Formula & Space group & Case & Functional & Remark & Result \\
\hline
MoAsI & P$\bar{6}$m2, hexagonal & at 1.5 gigapascals & PBE & - & N(E) within ~0.2 eV of E$_{F}$ 0.876 states/eV per atom \\
CoCu$_{4}$ & R$\bar{3}$m, rhombohedral & - & PBEsol & - & N(E) within ~0.2 eV of E$_{F}$ 0.569 states/eV per atom; spin polarization around the Fermi energy -45.73 %; max. atomic spin moment m$_{s}$ 1.631 Bohr magnetons \\
BaFe2S4 & I4/m & -1.5% uniaxial strain along [001], other dimensions held & AM05 & doubtful: the average over energy may be far from the value at the Fermi level itself, and can even change the other way & N(E) within ~0.2 eV of E$_{F}$ 0.669 states/eV per atom \\
Ir4ZrGa3 & Im-3m & on the lattice of Ir4AlGa3 & PBEsol & - & N(E) within ~0.2 eV of E$_{F}$ 0.572 states/eV per atom \\